Simulation summary

Calculations on Mn on Ga's site next to Si on Ga's site in wurtzite GaN (P63mc) (charge 0, Cs symmetry) with RPBE at r2SCAN's lattice yield a mean distance from Si to 4 N neighbours (for the defect's Si) of 1.776 Å.
With HSE06 at r2SCAN's lattice, we obtain for the Si-Ti pair (Si_Al–Ti_Al) in wurtzite aluminum nitride (P6_3mc) (charge +1, C1 symmetry) a mean distance from Si to 4 N neighbours (for the defect's Si) of 1.768 Å.